## regular As-As bond with added NH near the interface of Al2O3 on As-terminated In0.5Ga0.5As(001), 1.2 Å into the In₀.₅Ga₀.₅As from its upper (001) interface with Al₂O₃, arsenic-terminated (interface 1)
TASK results
remark: one site in one model; one charge is only metastable; a lower structure may be missing; the passivant doesn't stay bonded at the defect; includes a wider rearrangement of the stack; the same calculation in HSE06 missed its lab check
thermodynamic charge transition level ε(+2/+1) referenced to the In₀.₅Ga₀.₅As valence band maximum: -0.47 eV